Sc3NiIn5 (P-62m)
functional: DFT (r2SCAN)
absorption of a small sphere in water (400 to 700 nm): 12 μm²/μm³
absorption of a small sphere in water (700 to 1350 nm): 4.9 μm²/μm³

Pa8HfS17 (C2/m)
functional: DFT (r2SCAN)
electrons per atom (filled shells, Pa 6d): 2.4
electrons per atom (filled shells, Pa 5f): 1.8
band centre from the Fermi level (filled shells, Pa 5f): -1.43 eV
electrons per atom (filled shells, Hf 5d): 2.7
electrons per atom (filled shells, S 3p): 4.4
band centre from the Fermi level (filled shells, S 3p): -4.11 eV

CoRh3Pt12 (P4/mmm)
functional: DFT (r2SCAN)
site moments (Co): 2.31 μB

Au4GaBi (C2/m)
functional: DFT (r2SCAN)
interband ε2 (3 eV): 12
interband ε2 (5 eV): 5.3

KLiTe (P4/nmm)
functional: r2SCAN+rVV10 shifted to the HSE06 gap
onset of direct absorption at 1 per μm: 3.41 eV
calculated onset above band gap: 0.05 eV
onset of direct absorption at 10 per μm: 3.99 eV
direct absorption at 589 nm: 0.00 per μm
efficiency of an ideal solar cell 0.5 μm thick by direct absorption: 1.6 %

Sc6SbAs5 (C2/m)
functional: DFT (r2SCAN)
states at the Fermi level: 0.12 per eV per atom

Au2PdSn (I-4m2)
functional: DFT (r2SCAN)
resistivity times mean free path along worst axis: 12.3 ×10⁻¹⁶ Ω m²

ordered Ba0.2Sr0.4Ca0.4 (P4/mbm)
functional: DFT (r2SCAN)
resistivity times mean free path along worst axis: 74.1 ×10⁻¹⁶ Ω m²
spin polarisation of current: -2 %

PbHg2TeO6 (R-3)
functional: hybrid DFT (HSE06)
calculated least direct gap: 2.83 eV
calculated band gap with spin-orbit coupling: 2.16 eV
calculated least direct gap with spin-orbit coupling: 2.76 eV

YAu3 (Pmmn)
functional: DFT (r2SCAN)
resistivity times mean free path along worst axis: 21.1 ×10⁻¹⁶ Ω m²

Ca4Ni3In16 (P4/mmm)
functional: DFT (r2SCAN)
resistivity times mean free path along worst axis: 27.1 ×10⁻¹⁶ Ω m²

BaLaGa (P4/nmm)
functional: DFT (r2SCAN)
unscreened plasma energy of free electrons: 1.69 eV
least unscreened plasma energy over polarisations: 0.85 eV
lowest plasmon: 9.44 eV
sunlight absorbed by an opaque piece: 45 %
daylight through a 10 nm film: 25 %
width of hyperbolic range: 0.00 eV

Sr2GaGeN (P21/m)
functional: DFT (r2SCAN)
field gradient Vzz (Ga): 16.6 ×10²¹ V/m²
field gradient's asymmetry (Ga): 0.47
quadrupole coupling size (Ga): 68.6 MHz
highest NQR line (Ga): 35.5 MHz
field gradient Vzz (Ge): 3.06 ×10²¹ V/m²
field gradient's asymmetry (Ge): 0.68

(H3O)Cl·H2O (P21/c)
functional: r2SCAN+rVV10
elastic constant (C46): -2.6 GPa

Na2CdTe2 (Ibam)
functional: r2SCAN+rVV10 shifted to the HSE06 gap
refractive index at long wavelengths: 2.44
electronic permittivity: 5.94
refractive index at 589 nm: 2.72
birefringence at long wavelengths: 0.081
birefringence at 589 nm: 0.116
onset of direct absorption at 1 per μm: 2.33 eV

ScRu2Si2 (Pbcm)
functional: DFT (r2SCAN)
net moment: 0.0 μB/atom

Sr3Pd3Ga2 (Cmcm)
functional: DFT (r2SCAN)
plasma frequency: 3.00 eV
rms Fermi velocity: 4.19 ×10⁵ m/s
resistivity times mean free path: 25.0 ×10⁻¹⁶ Ω m²
lowest plasma frequency: 1.91 eV
highest plasma frequency: 3.64 eV
resistivity times mean free path along best axis: 19.6 ×10⁻¹⁶ Ω m²

ScTiRuIr (F-43m)
functional: DFT (r2SCAN)
wavelength (dip in reflectance): 460 nm
reflectance (dip in reflectance): 49 %

Hf2ZnSb (P21/m)
functional: DFT (r2SCAN)
absorption of a small sphere in water (400 to 700 nm): 13 μm²/μm³
absorption of a small sphere in water (700 to 1350 nm): 6.2 μm²/μm³

Ag3Mn3TiS8 (R-3m)
functional: DFT (r2SCAN)
log moment slope with log volume: 0.29
hydrostatic bulk modulus: 70.6 GPa

TaFePd6 (P4/mmm)
functional: DFT (r2SCAN)
log moment slope with log volume: 0.17
hydrostatic bulk modulus: 205 GPa

La7PN5 (Cmcm)
functional: DFT (r2SCAN)
plasma frequency: 2.18 eV
rms Fermi velocity: 3.59 ×10⁵ m/s
resistivity times mean free path: 39.8 ×10⁻¹⁶ Ω m²
lowest plasma frequency: 1.11 eV
highest plasma frequency: 2.83 eV
resistivity times mean free path along best axis: 24.7 ×10⁻¹⁶ Ω m²

AgAu2F12 (P-1)
functional: r2SCAN+rVV10
bulk over shear modulus: 2.52
longitudinal sound speed: 2.52 km/s
transverse sound speed: 1.28 km/s
mean sound speed: 1.44 km/s
Debye temperature: 180 K
minimum lattice thermal conductivity: 0.50 W/(m K)

BaPd2SbP (I4/mmm)
functional: DFT (r2SCAN)
elastic constant (C11): 140 GPa
elastic constant (C12): 52.7 GPa
elastic constant (C13): 47.8 GPa
elastic constant (C33): 118 GPa
elastic constant (C44): 46.4 GPa
elastic constant (C66): 33.0 GPa